Calculated properties

SiGe (Amm2), Ga substituting for Si (next to 4 Ge), under -1.2% of biaxial strain in the (100) plane ({110} on the underlying cubic axes), 1 in 16 | LDA (remark: doubtful: it includes the strain energy of another functional's geometry) | substitution energy E_sub: 0.28 eV
PdCuSi2Ge2 (No. 160), point defect Ga(Si) (10-fold site), 1 in every 8 substituted | PET-MAD-S 1.6 (machine-learned potential) | substitution energy E_sub: -0.84 eV
IrPtSi2 (P21/m), Sb substituting for Si (6-fold site), 1 in 16 | r2SCAN | substitution energy E_sub: 1.70 eV
Ge3Si2C (No. 156), point defect Al(Si) (next to 4 Ge), 1 in every 8 substituted | PBEsol | substitution energy E_sub: 0.43 eV
NbW2SnS8 (No. 187), point defect Te(S) (site 2 of 4), 1 in every 24 substituted | PET-MAD-S 1.6 (machine-learned potential) (remark: doubtful: it includes the strain energy of another functional's geometry) | substitution energy E_sub: 1.18 eV
HfPtSi (No. 62), point defect In(Si), 1 in every 8 substituted | MACE-MPA-0 (machine-learned potential) | substitution energy E_sub: 2.06 eV
GaAlP2 (No. 160), point defect In(Al), 1 in every 7 substituted | PBEsol+D3 (remark: doubtful: it includes the strain energy of another functional's geometry) | substitution energy E_sub: 0.48 eV
GeSi7 (R3), Sb substituting for Ge, 1 in 4 | PBEsol (remark: doubtful: it includes the strain energy of another functional's geometry) | substitution energy E_sub: 0.56 eV
rock-salt SrS, point defect P(S), 1 in every 27 substituted | MACE-MPA-0 (machine-learned potential) | substitution energy E_sub: 2.34 eV
Sc2Ge2Te5 (No. 164), point defect Hf(Sc), 1 in every 8 substituted | PET-OMat-S (machine-learned potential) (remark: doubtful: it includes the strain energy of another functional's geometry) | substitution energy E_sub: 1.26 eV
GaAl3N4 (No. 215), point defect Zn(Al), 1 in every 12 substituted | PET-OMat-S+D3(BJ) (machine-learned potential) | substitution energy E_sub: 4.04 eV
TiTaAl4 (No. 38), point defect Sc(Ta), 1 in every 6 substituted | r2SCAN (remark: doubtful: it includes the strain energy of another functional's geometry) | substitution energy E_sub: -0.64 eV
InGa5PAs5 (P3m1), Si substituting for As (site 4 of 5), 1 in 15 | PBE+D3(BJ) (remark: doubtful: it includes the strain energy of another functional's geometry) | substitution energy E_sub: 1.14 eV
CSi3 (No. 160), point defect As(Si) (next to 3 C), 1 in every 21 substituted | PBE+D3 (remark: doubtful: it includes the strain energy of another functional's geometry) | substitution energy E_sub: 1.05 eV
FeNiAs4 (No. 166), point defect Ru(Fe), 1 in every 4 substituted | LDA (remark: doubtful: it includes the strain energy of another functional's geometry) | substitution energy E_sub: 0.08 eV
WMo2C3 (No. 187), vanadium incorporated on the Mo sublattice, 1 in every 8 substituted | MACE-MPA-0 (machine-learned potential) | substitution energy E_sub: -0.31 eV